We ran PBEsol+D3(BJ) on Ag2SiTe3 in Imm2 and found that its theoretical electronic band gap is 0.0 eV. We ran HSE on the (110) face of tetragonal Pt3AuZn4 in P4/mmm, #123 (8.1 Å film) and found that its theoretical electronic band gap is 0.0 eV.